Computed values

We ran r2SCAN+rVV10 on the (2-1-12) surface of Tm7P3S6 in P-31m (against: TiO2) (remark: 4f levels left out) and found that its semilocal ionization energy is 4.86 eV and its semilocal EA is 4.17 eV. We ran r2SCAN on the (1 1 0) Cu$_3$Se$_2$S surface in Cmcm and found that its work function Φ is 5.3 eV. We ran r2SCAN on Sn$_2$HfO$_6$ in Pmmm and found that its formation energy from the elements is -2.5 eV per atom. As measured, Al2O3 (R-3c) has a density of 3970 kg/m³ (hexagonal) and a cohesive energy of 3052 kJ/mol, or 6.326 eV per atom (α, 0 K, from formation enthalpies). We ran r2SCAN on alpha-Al2O3 in R-3c and found that its D$_{calc}$ is 3.99 g/cm3 and its E$_{coh}$ per atom is 6.45 eV per atom.